Calculated properties

[harmonic transition-state theory on r2SCAN+rVV10//rev-vdW-DF2] reaction Al(EtCp)Cl* → AlCl* + (EtCp)* on Al/Ir-terminated IrAl(110) (remark: the same calculation in rev-vdW-DF2 missed its lab check on barriers; an adsorbate's ring lies on the surface, and has nearly left its metal): log10 of the forward rate constant in s⁻¹ (200 °C) = 9.2, log10 of the forward rate constant in s⁻¹ (300 °C) = 9.9, log10 of the forward rate constant in s⁻¹ (400 °C) = 10.4
[r2SCAN+rVV10] Mg3CdTe4 (P-43m), interstitial F, an ordered alloy: Bader charge of the F atom (defect charge +1) = -0.94 e, Bader charge of the F atom (defect charge -1) = -0.99 e